Task: estimate the r2SCAN result for Ga3InNb12 (Pmmm, #47).
Answer: position of the reflectivity dip 480 nm and dip reflectance 53 %

Task: estimate the r2SCAN result for SnInPt6 (P4/mmm, #123).
Answer: computed SOC-corrected band gap 0.00 eV

Task: estimate the r2SCAN result for PtYSi (Pnma, #62).
Answer: interband part of Im ε(ω) at a photon energy of 3 eV 11 and interband part of Im ε(ω) at a photon energy of 5 eV 9.4

Q: What does r2SCAN+rVV10 give for MnLaCsS3 (Cmcm, #63)?
A: The band center ε_3d − E_VBM of occupied Mn states is -2.42 eV, the S 3p orbital occupancy per atom is 4.9 and the band center ε_3p − E_VBM of occupied S states is -2.02 eV.

Task: estimate the r2SCAN result for Cu4Zr3Hf (Cm, #8).
Answer: formation enthalpy -0.14 eV/atom

Task: estimate the r2SCAN result for AgPtPdB (R3m, #160).
Answer: (ρλ)_max (worst transport axis) 18.0 ×10⁻¹⁶ Ω m²

Q: What does r2SCAN give for Mo2GaC (P-6m2)?
A: The single-crystal elastic constant C11 is 338 GPa, the single-crystal elastic constant C12 is 187 GPa, the single-crystal elastic constant C13 is 137 GPa, the single-crystal elastic constant C33 is 425 GPa and the single-crystal elastic constant C44 is 174 GPa.

Task: estimate the r2SCAN+rVV10 result for SnBiKCl6 (P42nm, #102).
Answer: computed E_g^dir (with SOC) 2.03 eV

Q: What does r2SCAN give for SnAu2La (Fm-3m, #225)?
A: The plasma energy is 6.23 eV, the v_F,rms is 9.58 ×10⁵ m/s and the product of electrical resistivity ρ and carrier mean free path λ is 12.4 ×10⁻¹⁶ Ω m².

Task: estimate the r2SCAN result for Sc3S4 (I4/mmm, #139).
Answer: average Bader charge of Sc 1.79 e and average Bader charge of S -1.34 e

Task: estimate the r2SCAN result for Pd4RuY5 (P4/mmm, #123).
Answer: single-crystal elastic constant C11 167 GPa, single-crystal elastic constant C12 66.9 GPa, single-crystal elastic constant C13 69.1 GPa, single-crystal elastic constant C33 162 GPa, single-crystal elastic constant C44 34.1 GPa and single-crystal elastic constant C66 32.1 GPa

Q: What does r2SCAN+rVV10 give for C11H10Br2O3 (P21, #4)?
A: The computed E_g is 2.30 eV.

Q: What does r2SCAN give for ZnTi6Se2 (P-62m, #189)?
A: The width of the photon-energy range with hyperbolic dispersion is 0.00 eV and the average interband dielectric loss factor ε″ over the 800–2500 nm band is 49.

Q: What does r2SCAN give for SnPtRhTi (I-4m2, #119)?
A: The Sn 5s orbital occupancy per atom is 1.3, the barycentre of the filled part of the Sn 5s band referenced to the Fermi energy is -9.15 eV, the Sn 5p orbital occupancy per atom is 2.9 and the barycentre of the filled part of the Sn 5p band referenced to the Fermi energy is -4.59 eV.

Task: estimate the r2SCAN result for InZn4Ca5 (P4/mmm, #123).
Answer: average Bader charge of Ca 1.29 e, average Bader charge of Zn -1.29 e and average Bader charge of In -1.30 e

Task: estimate the HSE06 result for δ-Tm2S3 (remark: 4f levels left out).
Answer: computed E_g 2.30 eV
Experimentally, Tm2S3 (cubic) has a band gap of 2.43 eV.

Task: estimate the r2SCAN result for ScTaRu2 (P4/mmm).
Answer: shear modulus G 112 GPa, Young's modulus of elasticity 287 GPa, negative ratio of transverse to axial strain 0.28, density 11.2 g/cc, bulk modulus 218 GPa and universal anisotropy 0.26

Q: What does HSE06 give for Ac2DyTl3Te6 (C2/m, #12) (remark: 4f levels left out)?
A: The computed E_g is 1.46 eV.

Q: What does r2SCAN give for L10 ZnPd (P4/mmm, #123)?
A: The single-crystal elastic constant C11 is 252 GPa, the single-crystal elastic constant C12 is 98.6 GPa, the single-crystal elastic constant C13 is 141 GPa, the single-crystal elastic constant C33 is 190 GPa, the single-crystal elastic constant C44 is 85.3 GPa and the single-crystal elastic constant C66 is 56.4 GPa.

Task: estimate the r2SCAN result for V2MnNi9 (P4/mmm).
Answer: Fermi-level density of states 0.36 per eV per atom

Q: What does r2SCAN+rVV10 give for PaSc2K2S6 (C2/m, #12)?
A: The 300 K effective density of valence-band states N_V is 6.6e+20 cm^-3, the E(VB) − E(VB−1) in the spin channel of the valence-band maximum is 2.31 eV and the energy spacing ΔE between the α- and β-spin valence-band tops is 2.23 eV.

Q: What does r2SCAN give for Hf3Mn2Zn (P4/mmm)?
A: The magnetic polarization J is 0.41 T and the spin polarization at the Fermi level is -51 %.

Task: estimate the r2SCAN result for RhCaAs2 (P4/nmm, #129).
Answer: (ρλ)_max (worst transport axis) 112 ×10⁻¹⁶ Ω m²

Task: estimate the r2SCAN result for SnV4C2As (P-6m2, #187).
Answer: electronic density of states N(E_F) with SO coupling 0.53 per eV per atom